compound, symmetry, system, functional, strain energy per atom [meV per atom], longitudinal stress in uniaxial tension (+) or compression (−) [GPa]
rhombohedral sodium scandium indium chloride Na₂ScInCl₆, "R3, rhombohedral", +0.75% uniaxial strain along [1-100], MACE-MPA-0 (machine-learned potential), 0.073, 0.111